Simulation summary

Compound; Case; Theory; N-O distance (breaking bond) [Å]; N-O Mayer bond order (breaking bond); Ir-O distance (forming bond) [Å]; Ir-O Mayer bond order (forming bond)
transition state of the gas-phase oxygen transfer Ir(Me-amd)(CO) + N2O → IrO(Me-amd)(CO) + N2; "triplet path; Me-amd: N,N'-dimethylacetamidinate"; ωB97X-D3(BJ); 1.32; 1.14; 2.24; 0.41